Computed values

formula; space group; system; functional; remark; result
BaCl2; -; (001) film, about 9 Å thick, with Br for the outermost Cl; DFT-PBEsol; -; "average nearest-neighbour interatomic distance 3.045 angstrom; out-of-plane distance between the outermost atoms 8.413 angstrom; shortest interatomic distance between a substituted site and the remainder of the film 3.150 angstrom"
MgZnO2(11-20); R-3m; 6.1 Å thick layer; DFT-PBE; -; "average nearest-neighbour interatomic distance 2.011 angstrom; film thickness t from the outermost nuclear positions 4.484 angstrom; minimum nearest-neighbour distance 1.992 angstrom"
LiAlS2(11-20); P3m1; 5.6 Å thick layer; DFT-PBEsol; -; "average nearest-neighbour interatomic distance 2.274 angstrom; film thickness t from the outermost nuclear positions 4.606 angstrom; minimum nearest-neighbour distance 2.150 angstrom"
WMoS2Se2; Cm; two-dimensional (2D) nanosheet, layer count 1; PBE+D3(BJ); -; "average nearest-neighbour interatomic distance 2.445 angstrom; out-of-plane distance between the outermost atoms 3.548 angstrom; a 3.219 angstrom; b 11.14 angstrom"
Co4Pd3; -; (100) thin film, thickness ≈ 10 Å, indexed as {211} in the underlying cubic cell, Ir substituted for the outermost Pd; DFT-PBEsol; -; "average nearest-neighbour interatomic distance 2.443 angstrom; out-of-plane distance between the outermost atoms 8.706 angstrom; shortest interatomic distance between a substituted site and the remainder of the film 2.474 angstrom"
PdSn4(110); Ccce; 8.4 Å thick layer; DFT-PBEsol; -; "average nearest-neighbour interatomic distance 2.695 angstrom; film thickness t from the outermost nuclear positions 7.329 angstrom; minimum nearest-neighbour distance 2.674 angstrom"
NaBiCl4; C2/m; two-dimensional (2D) nanosheet, 2-layer; PBE+D3(BJ); -; "average nearest-neighbour interatomic distance 2.728 angstrom; out-of-plane distance between the outermost atoms 8.948 angstrom; average interlayer spacing 5.783 angstrom"
Ta2W(100); Fmmm; 6.4 Å thick layer; DFT-PBEsol; -; "average nearest-neighbour interatomic distance 2.626 angstrom; film thickness t from the outermost nuclear positions 4.688 angstrom; minimum nearest-neighbour distance 2.606 angstrom"
LiSr2Ge3(010); Pnnm; 17.6 Å thick layer; DFT-PBEsol; -; "average nearest-neighbour interatomic distance 2.778 angstrom; film thickness t from the outermost nuclear positions 16.36 angstrom; minimum nearest-neighbour distance 2.468 angstrom"
LaSeBr(010); Pnma; 4.5 Å thick layer; DFT-PBE; -; "average nearest-neighbour interatomic distance 2.964 angstrom; film thickness t from the outermost nuclear positions 3.092 angstrom; minimum nearest-neighbour distance 2.874 angstrom"
KAuCl4(100); I4/mcm; 3.5 Å thick layer; DFT (LDA); -; "average nearest-neighbour interatomic distance 2.410 angstrom; film thickness t from the outermost nuclear positions 2.286 angstrom; minimum nearest-neighbour distance 2.286 angstrom"
HfSTe; P3m1; sheet, 1 layer; PBE+D3(BJ); -; "average nearest-neighbour interatomic distance 2.655 angstrom; out-of-plane distance between the outermost atoms 3.224 angstrom; a 3.759 angstrom"
Zn6SSe5; Cm; (010) surface, 18.1 Å film; DFT-PBE; -; "average nearest-neighbour interatomic distance 2.415 angstrom; film thickness t from the outermost nuclear positions 16.46 angstrom; minimum nearest-neighbour distance 2.320 angstrom"
PbTiCl6; R3; two-dimensional (2D) nanosheet, 2-layer; PBE+D3(BJ); -; "average nearest-neighbour interatomic distance 2.420 angstrom; out-of-plane distance between the outermost atoms 8.352 angstrom; average interlayer spacing 5.506 angstrom"
Hf2ZrCN; R3m; (11-20) surface, 6.5 Å film; DFT-r2SCAN; -; "average nearest-neighbour interatomic distance 2.115 angstrom; film thickness t from the outermost nuclear positions 4.817 angstrom; minimum nearest-neighbour distance 2.001 angstrom"
GeAsSe; Pnna; two-dimensional (2D) nanosheet, 3-layer; PBE+D3(BJ); -; "average nearest-neighbour interatomic distance 2.413 angstrom; out-of-plane distance between the outermost atoms 15.02 angstrom; average interlayer spacing 5.810 angstrom"
Li2AgCd; -; (100) thin film, thickness ≈ 11 Å, indexed as {110} in the underlying cubic cell, Au substituted for the outermost Ag; DFT-PBEsol; -; "average nearest-neighbour interatomic distance 2.720 angstrom; out-of-plane distance between the outermost atoms 9.299 angstrom; shortest interatomic distance between a substituted site and the remainder of the film 2.614 angstrom"
TiVGeSi3; C2; (100) surface, 6.2 Å film; DFT-PBEsol; -; "average nearest-neighbour interatomic distance 2.488 angstrom; film thickness t from the outermost nuclear positions 4.470 angstrom; minimum nearest-neighbour distance 2.386 angstrom"
GaAl5As6(100); C2/m; 6.7 Å thick layer; DFT-PBE; -; "average nearest-neighbour interatomic distance 2.575 angstrom; film thickness t from the outermost nuclear positions 5.064 angstrom; minimum nearest-neighbour distance 2.498 angstrom"
YScInN3(110); I4mm; 9.4 Å thick layer; DFT-r2SCAN; -; "average nearest-neighbour interatomic distance 2.255 angstrom; film thickness t from the outermost nuclear positions 7.221 angstrom; minimum nearest-neighbour distance 2.164 angstrom"
w-BN(10-10); P6_3mc; 8.8 Å thick layer; DFT-r2SCAN; -; "average nearest-neighbour interatomic distance 1.495 angstrom; film thickness t from the outermost nuclear positions 7.239 angstrom; minimum nearest-neighbour distance 1.388 angstrom"
TiCrSi2(100); Imm2; 8.9 Å thick layer; DFT-PBEsol; doubtful; "average nearest-neighbour interatomic distance 2.428 angstrom; film thickness t from the outermost nuclear positions 7.421 angstrom; minimum nearest-neighbour distance 2.394 angstrom"
Fe2SeTe(11-20); P-6m2; 7.8 Å thick layer; DFT-PBEsol; -; "average nearest-neighbour interatomic distance 2.410 angstrom; film thickness t from the outermost nuclear positions 8.425 angstrom; minimum nearest-neighbour distance 2.341 angstrom"
Co2NiSi6; P-3m1; (11-20) surface, 3.8 Å film; DFT-PBE; -; "average nearest-neighbour interatomic distance 2.298 angstrom; film thickness t from the outermost nuclear positions 2.114 angstrom; minimum nearest-neighbour distance 2.279 angstrom"
monoclinic Co3Se4(001); -; 15.8 Å thick layer; DFT-PBEsol; -; "average nearest-neighbour interatomic distance 2.298 angstrom; film thickness t from the outermost nuclear positions 15.12 angstrom; minimum nearest-neighbour distance 2.217 angstrom"
cadmoselite (CdSe); -; (10-10) surface, 7.5 Å thick layer; DFT-PBEsol; -; "average nearest-neighbour interatomic distance 2.572 angstrom; film thickness t from the outermost nuclear positions 5.546 angstrom; minimum nearest-neighbour distance 2.532 angstrom"
TiN(11-20); P-6m2; 10.1 Å thick layer; DFT-PBEsol; -; "average nearest-neighbour interatomic distance 2.043 angstrom; film thickness t from the outermost nuclear positions 8.340 angstrom; minimum nearest-neighbour distance 1.915 angstrom"
WMo3Se2Te6; Pm; two-dimensional (2D) nanosheet, layer count 1; PBE+D3(BJ); -; "average nearest-neighbour interatomic distance 2.663 angstrom; out-of-plane distance between the outermost atoms 10.58 angstrom; a 3.405 angstrom; b 6.191 angstrom"
α-cristobalite SiO2; P43212; (001) surface, 5.3 Å film; DFT-PBEsol; -; "average nearest-neighbour interatomic distance 1.568 angstrom; film thickness t from the outermost nuclear positions 3.758 angstrom; minimum nearest-neighbour distance 1.522 angstrom"
TaS2; R-3m; two-dimensional (2D) nanosheet, 4-layer; PBE+D3(BJ); -; "average nearest-neighbour interatomic distance 2.467 angstrom; out-of-plane distance between the outermost atoms 20.76 angstrom; average interlayer spacing 5.888 angstrom"
TiPtSi2(100); Pmn2_1; 7.1 Å thick layer; DFT-PBE; -; "average nearest-neighbour interatomic distance 2.427 angstrom; film thickness t from the outermost nuclear positions 5.621 angstrom; minimum nearest-neighbour distance 2.372 angstrom"
Ti3MoN2(100); Imm2; 4.2 Å thick layer; DFT-PBE; -; "average nearest-neighbour interatomic distance 2.042 angstrom; film thickness t from the outermost nuclear positions 2.682 angstrom; minimum nearest-neighbour distance 2.012 angstrom"